| compound | space group | functional | remark | alloy formation enthalpy from the P6/mmm parent compounds SrNi2Zn3 and SrNi2Mg3 [meV atom⁻¹] |
|---|---|---|---|---|
| Sr-Ni-Mg-Zn compound Sr2Ni4Mg3Zn3 | Cmmm | r2SCAN | doubtful: the cell and its end members may not have kept one structure | 12.80 |